Simulation summary

* Ruddlesden-Popper Sr<sub>3</sub>Ti<sub>2</sub>O<sub>7</sub> with 4 Sr replaced by Ba per 2 formula units, lowest-energy arrangement found, stress-free, space group I4/mmm, axes of the ideal Ruddlesden-Popper cell with a ≤ b, single domain at 0 K, clamped strain: LDA (remark: the same calculation in r2SCAN+rVV10 missed its lab check; a very soft mode makes the permittivity uncertain along one axis; functionals disagree over twofold along one direction; functionals disagree on whether it's polar) intermediate principal component of the diagonalized static dielectric tensor 1060, largest principal component of the total (electronic + ionic) static dielectric tensor 1060